With HSE06 on r²SCAN geometries, we obtain for an O atom (bonded to 3 In; 2.81 Å from the defect) at an O vacancy (charge +2; the missing O was bonded to 4 In; nearest metals In at 2.2 Å, In at 2.4 Å, In at 2.6 Å, Ga at 2.7 Å and In at 2.8 Å) in non-crystalline In–Ga–Zn oxide with [In]:[Ga]:[Zn] = 2:3:1 (remark: such values missed their lab check; a learned potential made the glass) a ¹⁷O NMR quadrupolar coupling parameter C_Q of 5.91 MHz.